First-principles data

We ran ωB97M-V/SMD//B3LYP-D4 with no outer waters on Ti(C$_7$H$_4$O$_3$)(OH)$_4$²⁻ (aq) (octahedral, singlet, ligand bound by 1 carboxyl O and 1 phenolic O; ligand, in any protonation state: salicylate) and found that its Wiberg bond index between Ti and the ligand's phenolic O is 0.57, its Wiberg index of the titanium–carboxyl oxygen bond is 0.39, its smallest Ti–O(hydroxide) Wiberg bond index (WBI) is 0.69 and its highest Wiberg bond index (WBI) between Ti and a hydroxide ligand is 0.75.